DFT results

DFT-r2SCAN run on LiTl(SeO4)2 (C2/m) finished: formation energy = -0.94 eV per atom
DFT-r2SCAN run on Ta5NbRu6 (Immm) finished: formation energy = -0.41 eV per atom
DFT-r2SCAN run on Sc3CSe (P21/m) finished: formation energy = -1.04 eV per atom
DFT-r2SCAN run on Y2RhZn (P21/m) finished: formation energy = -0.64 eV per atom
r2SCAN+rVV10 run on Rb3NpPu2Se6 (C2/m) finished: formation energy = -1.82 eV per atom
DFT-r2SCAN run on LaY3B24 (Cmmm) finished: formation energy = -0.50 eV per atom
r2SCAN+U run on ZnCoP2O7 (C2) finished: formation energy = -2.20 eV per atom
DFT-r2SCAN run on Sr2Ni8P (Amm2) finished: formation energy = -0.18 eV per atom
r2SCAN+rVV10 run on Cs3Au2I7 (I4/mmm) finished: formation energy = -0.94 eV per atom
DFT-r2SCAN run on Sr3RhC4 (C2/m) finished: formation energy = -0.23 eV per atom
DFT-r2SCAN run on ScHf2Ir4Zn (R-3m) finished: formation energy = -0.92 eV per atom
r2SCAN+U+rVV10 run on Rb3MnBr5 (I4/mcm) finished: formation energy = -1.76 eV per atom
r2SCAN+U run on Al2Np2O5 (P4/mmm) finished: formation energy = -3.15 eV per atom
DFT-r2SCAN run on LaRh3SiB (Cmcm) finished: formation energy = -0.86 eV per atom
r2SCAN+U run on K2Mn2Si3O9 (Pc) finished: formation energy = -2.72 eV per atom
DFT-r2SCAN run on ordered LaIn0.5Al2.5 (Amm2) finished: formation energy = -0.48 eV per atom